First-principles data

formula & space group & system & theory & remark & result & experiment \\
\hline
wurtzite BeO & - & directionally averaged & HSE06 (partly with r2SCAN force constants) + Boltzmann transport (3- and 4-phonon and isotope scattering) & not checked against measurements & 200 K lattice thermal conductivity 763 W/(m K); 300 K lattice thermal conductivity 382 W/(m K); 400 K lattice thermal conductivity 252 W/(m K); 600 K lattice thermal conductivity 148 W/(m K) & thermal conductivity = 250 W/(m K) (wurtzite, ceramic) \\
clean TiN(100) surface & - & WF6 adsorbed, in-plane cell area 1.16 nm² & RPBE//r2SCAN+rVV10 & not checked against measurements & molecular adsorption energy (negative if bound) -1.33 eV & - \\
third transition state in the aqueous cleavage of the Si-O bond of Si(OSiH3)(OH)2-OSiH3 (a cluster model of SiO2) by water (helped by NH4⁺) & - & 3 further explicit waters, etchant at 1 mol/L, associative path; at this point: H transfer & ωB97M-V/SMD//B3LYP-D4 & - & WBI(Si–O_leaving) 0.42; q$_{IAO}$(central Si) 1.86 e; partial charge on the leaving oxygen from intrinsic atomic orbital analysis -0.91 e & - \\
3C-SiC & F$\bar{4}$3m & $\mathrm{In_{C}}$ & r2SCAN meta-GGA & the spin is unsure & N$_{unpaired}$ (q = +4) 1; N$_{unpaired}$ (q = 0) 1; N$_{unpaired}$ (q = -1) 0.0; local magnetic moment on the In atom in charge state +4, within its PAW sphere 0.20 μB; local magnetic moment on the In atom in charge state 0, within its PAW sphere 0.23 μB & - \\
beta-Si$_3$N$_4$ & P6$_3$/m & $\mathrm{C_{Si}}$, charge-state-specific ground-state geometry & r2SCAN meta-GGA & not checked against measurements & relaxation volume in charge state 0 -11.0 Å3; slope of the defect formation energy versus biaxial strain in the (001) plane (tensile positive) for charge state 0 272 meV/%; strain derivative of the defect formation energy for uniaxial stress along [100] (tensile strain positive), charge state 0, minimum over defect orientations 63 meV/%; rate of change of the formation energy with uniaxial-stress tensile strain along [100], q = 0, highest value over orientations 91 meV/% & - \\
amorphous 1:1:4 indium-gallium-zinc oxide & - & O atom (neighbours Ga at 1.85 Å (which has 4 O), Zn at 1.99 Å (4 O), Zn at 2.06 Å (4 O), Zn at 2.40 Å (4 O); 2.82 Å from the defect) at an O vacancy (charge 0; the missing O was bonded to 2 Ga and 1 Zn; nearest metals Ga at 1.4 Å, Ga at 1.6 Å, Zn at 1.7 Å, Ga at 3.1 Å and Ga at 3.5 Å), broadening width 1 eV, energies corrected to reproduce the experimental peak in ZnO & r2SCAN with a full core hole & not checked against measurements; a learned potential made the glass & σ$_{peak}$ (O K-edge absorption, 1st of 4 peaks) 1.10 Mb; O K-edge XANES peak height (absolute cross section, 2nd of 4 peaks) 0.96 Mb; O K-edge XANES peak cross-section (peak 3 of 4) 0.48 Mb; σ$_{peak}$ (O K-edge, peak 4 of 4) 0.45 Mb & - \\
a shorted capacitor of polar (Pca21) Hf0.5Zr0.5O2 (001) between Mo(110) electrodes & - & 8 cation planes thick, ordered alloy, bcc Mo strained to fit the film, abrupt single-domain model, polarization counted from cubic fluorite, with 1/2 O added and 1/2 H added for each outermost cation at its top interface & r2SCAN+rVV10 & not checked against measurements; such voltages were far off in lab checks, mostly with the wrong sign & (φ$_n$^top − φ$_n$^bottom)/e at zero displacement field 0.14 V & - \\
clean Ru(0001) surface & - & pentakis(dimethylamido)tantalum adsorbed on a full inhibitor layer of butanethiol (bound by BuSH → C4H9S* + ½ H2; 5.7 per nm²), less one molecule per cell,, A = 1.57 nm², P = 10 Pa & transition-state theory on rev-vdW-DF2//r2SCAN+rVV10 & not checked against measurements; with estimated vibrations & log10 θ$_{mol}$,eq (fractional, non-reactive) at 250 °C -10.8 & - \\